{"formula": "initially clean monoclinic HfO2(-111) with 1.5 HF per nm² adsorbed", "case": "1.31 nm² cell", "xc": "r2SCAN+rVV10", "shift of the vacuum level from the unmodified surface (against the potential deep in the slab) [eV]": -0.02}